{"compound": "orthorhombic CsBaClI2", "space_group": "Pmmm, no. 47", "method": "RPBE+D3", "remark": "doubtful", "hole conductivity effective mass (directional harmonic mean) [m_0]": 0.758}
{"compound": "orthorhombic ordered Sn0.75Ge0.25O2", "space_group": "Cmmm, no. 65", "system": "uniaxial strain ε = -3% along [001]", "method": "WC", "hole conductivity effective mass (directional harmonic mean) [m_0]": 1.527}
{"compound": "monoclinic Cd2ZnTe3", "space_group": "Cm, no. 8", "system": "uniaxially strained by +1% along [001], zero transverse strain", "method": "BLYP+D3", "hole conductivity effective mass (directional harmonic mean) [m_0]": 0.139, "E_strained − E_unstrained [meV atom⁻¹]": 0.633, "uniaxial stress (+ tensile, − compressive) [GPa]": 0.583}
{"compound": "rhombohedral ordered Ge2.5Si0.5N4", "space_group": "R-3m, no. 166", "system": "uniaxially strained by -3.6% along [1-100], zero transverse strain", "method": "LDA", "remark": "doubtful", "hole conductivity effective mass (directional harmonic mean) [m_0]": 0.902}
{"compound": "rhombohedral YLu2ScO6", "space_group": "R3, no. 146", "system": "biaxially strained by -0.5% in the (11-20) plane", "method": "PBEsol", "remark": "doubtful", "hole conductivity effective mass (directional harmonic mean) [m_0]": 1.206}
{"compound": "In4TeSe2S", "system": "2D sheet", "method": "WC", "hole conductivity effective mass (directional harmonic mean) [m_0]": 0.253}
{"compound": "GaBN2", "space_group": "P-6m2", "method": "r²SCAN+rVV10", "remark": "doubtful", "hole conductivity effective mass (directional harmonic mean) [m_0]": 0.506}
{"compound": "monoclinic Na2H8AsPO10", "space_group": "Pm, no. 6", "method": "r2SCAN", "remark": "doubtful", "hole conductivity effective mass (directional harmonic mean) [m_0]": 8.615}
{"compound": "MgSe", "space_group": "P63mc", "system": "on the lattice of MgS", "method": "LAK", "hole conductivity effective mass (directional harmonic mean) [m_0]": 0.684}
{"compound": "cubic antiperovskite Na3OCl", "system": "biaxially strained by +2% in the (111) plane", "method": "PBEsol+D3(BJ)", "hole conductivity effective mass (directional harmonic mean) [m_0]": 1.586, "E_strained − E_unstrained [meV atom⁻¹]": 3.005, "average in-plane stress (tensile positive) [GPa]": 1.420}
{"compound": "monoclinic GaAlO3", "space_group": "Cm, no. 8", "method": "PBE+D2", "remark": "doubtful", "hole conductivity effective mass (directional harmonic mean) [m_0]": 3.586}
{"compound": "orthorhombic Al3PAs2", "space_group": "Cmc2_1, no. 36", "method": "rSCAN", "hole conductivity effective mass (directional harmonic mean) [m_0]": 0.370}